DFT results

| Formula | Space group | Functional | Result | measured |
|---|---|---|---|---|
| Bi2Sn2S5 | P-3m1 | r2SCAN+rVV10 | density 5.95 g/cm³; energy above competing phases 58 meV/atom; cohesive energy 3.47 eV/atom | - |
| C1 O3 Sr1 | R3m, rhombohedral | DFT (r2SCAN) | density 3.83 g/cm³; cohesive energy 6.01 eV/atom | C1 O3 Sr1 (strontianite, Pnma): density 3.7 g/cm³ |
| KNa3In4O8 | R-3m | DFT (r2SCAN) | density 5.62 g/cm³; cohesive energy 4.10 eV/atom | - |
| Bi2 Sn1 Te4 | R-3m, rhombohedral | optB86b-vdW | density 7.38 g/cm³; energy above competing phases -13 meV/atom | density 7.49 g/cm³ (trigonal, calculated from lattice parameters) |
| F8 Sn2 Zr1 | C2, monoclinic | rev-vdW-DF2 | density 4.29 g/cm³; energy above competing phases 15 meV/atom | - |
| Br1 S1 Y1 | Pmmn, orthorhombic | DFT (r2SCAN) | density 3.59 g/cm³; energy above competing phases -17 meV/atom; cohesive energy 5.12 eV/atom | density 3.79 g/cm³ (FeOCl type, X-ray density) |
| Ba1 Mg1 O5 Tb2 | Pnma, orthorhombic | DFT (r2SCAN) | density 7.40 g/cm³; energy above competing phases 10 meV/atom | - |
| B1 Os1 | P-6m2, hexagonal | hybrid DFT (HSE06) | density 16.41 g/cm³ | - |
| As3 Ge2 Li1 | Cc, monoclinic | r2SCAN+D4 | density 4.62 g/cm³ | - |
| Ac3 B2 La3 N7 | Cm, monoclinic | r2SCAN+rVV10 | density 8.06 g/cm³; energy above competing phases 1 meV/atom | - |
| Rb3Ag3As2 | R-3m | r2SCAN+rVV10 | density 5.20 g/cm³; cohesive energy 2.68 eV/atom | - |
| H5 Ir1 Mg2 | I4mm, tetragonal | DFT (r2SCAN) | density 5.63 g/cm³; energy above competing phases -16 meV/atom; cohesive energy 3.20 eV/atom | - |